Computed values

Crystal  Space group  System  experiment  Theory  Remark  Result
corundum-type Co$_{2}$O$_{3}$  -  -  -  DFT (r2SCAN)  -  shear modulus 169.8 GPa; Young's modulus 424 GPa
LuY$_{3}$Cu$_{4}$Ge$_{4}$  P6$_{3}$mc  -  -  r2SCAN+rVV10  -  formation energy -0.76 eV per atom
Ti$_{6}$Se$_{7}$S$_{2}$  R$\bar{3}$  -  -  DFT (r2SCAN)  -  net magnetic moment 0.00 μB per atom
Mn3CoP3  Cmc21  -  -  r2SCAN+rVV10  the magnetic order is undecided  net magnetic moment 0.27 μB per atom
Mn$_{2}$BN  P$\bar{6}$m2  -  -  r2SCAN, at 300 K with vibrations  -  volume at 300 K with vibrations by r2SCAN 8.02 Å³ per atom
InGaSeS(10$\bar{1}$7) surface  R3m  -  -  r2SCAN+rVV10  may be polar  surface energy 0.64 J/m²
Zr12O11  Pmm2  no spin  -  DFT (r2SCAN)  -  volume 13.4 Å³ per atom
chalcopyrite MgSiP$_{2}$  I$\bar{4}$2d  -  band gap = 2.03 eV (chalcopyrite, 298 K, pseudodirect, E perpendicular to c, photoconductivity), density = 2.3 g/cm³ (chalcopyrite, 298 K, X-ray)  r2SCANh  -  calculated least direct gap 2.08 eV; density 2.29 g/cm³; energy above competing phases -78 meV/atom
BiRuO$_{5}$  Cc  -  -  r2SCAN+rVV10  -  density 7.83 g/cm³; cohesive energy 4.27 eV/atom
Na$_{2}$NbSbO$_{6}$  R3  -  -  G₀W₀@r2SCAN  -  calculated excess of the least direct gap over the band gap by G0W0, before the exciton 0.03 eV
CsI  Fm$\bar{3}$m  -  -  r2SCAN+rVV10  -  net magnetic moment 0.00 μB per atom
Cs$_{6}$Ba$_{2}$CaI$_{12}$  R$\bar{3}$  -  -  DFT (r2SCAN)  -  volume 52.1 Å³ per atom